Q: What does ωB97M-V//ωB97X-D3(BJ) give for loss of neutral NH3 from Ru(CO)3(NH3)⁻ to form Ru(CO)3⁻ in the gas phase (remark: not checked against measurements)?
A: The dissociation energy at 0 K is 0.32 eV.

Task: estimate the r2SCAN+rVV10//rev-vdW-DF2 result for the reaction Ru(tmm)(CO)3* → Ru(CH2C(CH)CH2)(CO)3* + H* on Ru/Si-terminated CsCl-type RuSi(110) (tmm: trimethylenemethane) (remark: this method puts whole depositions too far uphill).
Answer: reaction energy with each species adsorbed separately -1.42 eV

Q: What does DFT (r2SCAN) give for a W atom (bonded to 10 W at 2.61 to 3.24 Å and 2 Hf at 3.18 to 3.32 Å; in the electrode's outer plane) in a stack of W(110)/a-HfO2/W(110) (remark: one small model of the interface; the stack has a lower, rebuilt form)?
A: The ground-state Bader charge of W is -0.26 e.

Task: estimate the RPBE//rev-vdW-DF2 result for the reaction Ru(Me-amd)* → Ru* + Me-amd* on Al-terminated RuAl(100) (Me-amd: N,N'-dimethylacetamidinate) (remark: this method puts whole depositions too far uphill).
Answer: reaction energy with each species adsorbed separately -1.17 eV

Q: What does transition-state theory on r2SCAN+rVV10 give for tricarbonyl(trimethylenemethane)ruthenium adsorbed on a full inhibitor layer of aniline (bound by aniline → C6H6N* + H*; 2.7 per nm²) on adsorbate-free (010) face of NiSi (Miller indices referred to the Pnma cell with b shortest) (cell footprint 1.13 nm², gas pressure set to 10 Pa) (remark: not checked against measurements; the slab has a lower form; with estimated vibrations)?
A: The log10(equilibrium coverage) of the molecularly adsorbed species at 250 °C, as a fraction of sites and with reactions neglected is -6.8.

Q: What does transition-state theory on HSE06-D3(BJ)//r2SCAN+rVV10 give for the reaction Al (adatom) + Si (top layer) → Al (top layer) + Si (adatom) (an adatom's exchange into the top layer) on clean Si0.5Ge0.5(001)-2×1, strained to the lattice of Si (−2.0%) (2.36 nm² cell) (remark: not checked against measurements; one random arrangement of the alloy)?
A: The common logarithm of the reaction rate constant over the barrier (s⁻¹) at T = 400 °C is 3.6, the common logarithm of the reaction rate constant over the barrier (s⁻¹) at T = 600 °C is 5.8, the common logarithm of the reaction rate constant over the barrier (s⁻¹) at T = 800 °C is 7.2 and the common logarithm of the reaction rate constant over the barrier (s⁻¹) at T = 1000 °C is 8.2.

Q: What does PBEsol ΔSCF on r2SCAN+rVV10 geometries give for a C atom (bonded to 2 H and 2 C; one of 2 alike) of intact adsorbed BuOH on bare W(110) surface (areal coverage of 0.88 per square nanometer) (remark: its lab check passed, but had no case like this)?
A: The C 1s BE (vs. EF, one-point calibration to experiment) is 285.02 eV.

Task: estimate the HSE06 on r2SCAN geometries result for an In atom (bonded to 6 O; 2.23 Å from the defect) at an O vacancy (charge +2; the missing O was bonded to 3 In and 1 Zn; nearest metals In at 2.2 Å, Zn at 2.3 Å, In at 2.4 Å, In at 2.6 Å and Ga at 3.1 Å) in amorphous InGaZnO4 (remark: such values missed their lab check, which had only other elements; a learned potential made the glass).
Answer: QCC C_Q for In-115 321 MHz

Q: What does r2SCAN+rVV10//rev-vdW-DF2 give for SiF2I2 on Si-terminated CoSi2(111) (remark: the same calculation in rev-vdW-DF2 missed its lab check on binding energies)?
A: The harmonic ΔG_ads at 200 °C, 10 Pa is 0.82 eV, the harmonic ΔG_ads at 300 °C, 10 Pa is 1.08 eV and the harmonic ΔG_ads at 400 °C, 10 Pa is 1.34 eV.

Q: What does HSE06-D3(BJ)//r2SCAN+rVV10 give for the reaction O-H* + MoCl5 → O-MoCl4* + HCl at a full inhibitor layer of acetylacetone (enol) (bound by Hacac + OH* → C5H7O2* + H2O; 3.1 per nm²), less one molecule per cell, on OH-terminated amorphous Ta2O5 (4.7 OH nm⁻²) (in-plane cell area 1.27 nm²) (remark: not checked against measurements; one patch of a glass that a learned potential made; the slab has a lower form)?
A: The saddle-point energy relative to the isolated reactants is -0.91 eV, the transition-state energy relative to the adsorbed state is 0.65 eV, the ΔETS = ETS(with inhibitor) − ETS(without inhibitor), best site on each surface is 1.54 eV, the ΔEr for forming the adsorbed products from the non-interacting reactants is -2.02 eV and the ΔE, separated reactants → separated products is -1.65 eV.

Task: estimate the ωB97M-V/C-PCM//B3LYP-D4 result for the aqueous cleavage of the Si-Si bond of Si(SiH3)(PH2)(OH)-SiH3 (a cluster model of silicon with phosphorus) by water (3 further explicit waters, in pure water, associative path) (remark: this method missed its lab check).
Answer: Gibbs energy of activation at 25 °C taken as the largest increase from the reactants or any preceding minimum 117.7 kJ/mol and log₁₀(k_TST/s⁻¹) per bond (pure H₂O, 25 °C) -7.8

Q: What does r2SCAN-D4//ωB97X-D3(BJ) give for the reactant complex of the gas-phase reaction Ru(C2H5)Cp(CO)2 + SiCl(OSiH3)3 → RuCpCl(CO)2 + Si(OSiH3)3(CH2CH3) (singlet; second reactant: a molecular model of a chloride; surface modeled: silica) (remark: not checked against measurements)?
A: The H_rel (298 K, separated reactants as zero) is -21.2 kJ/mol.

Task: estimate the hybrid DFT (HSE06) result for P21/c-phase HfO2 with 6.25% of cation sites Al, 3.12% of cation sites Ce and 1.56% of O sites vacant to compensate charge (cell and ions relaxed to zero stress, single Hf29Al2CeO63 SQS cell) (remark: not checked against measurements).
Answer: one third of the trace of the optical dielectric tensor 4.24

Task: estimate the CCSD(T)//PBE0-D3(BJ) result for the gas-phase reaction BCl2(acac) → BCl2 + acac (acac: acetylacetonato) (remark: not checked against measurements).
Answer: DH_298 (bond dissociation enthalpy) 554.9 kJ/mol

Task: estimate the r2SCAN with HSE06 band edges result for Ti_i in baddeleyite (zirconium oxide) (remark: a lower state may be missing; an unsure finite-size correction).
Answer: no-phonon line energy for electron trapping by the defect in charge state +4 2.71 eV, Franck–Condon shift for electron capture at charge +4 1.01 eV, avg. phonon energy (e⁻ capture at q = +4) 65 meV, lower limit of the Huang-Rhys parameter for electron capture at q = +4 15.4, classical nonradiative multiphonon (NMP) barrier for electron capture in charge state +4 0.72 eV and PL FWHM (300 K, electron capture, initial charge +4) 0.65 eV

Q: What does RPBE//rev-vdW-DF2 give for Al(CH3)Cp adsorbed on Al-terminated Al3Ta(110) (remark: the same calculation in rev-vdW-DF2 missed its lab check)?
A: The formation energy relative to Al(s), CH4(g) and H2(g) is 7.10 eV.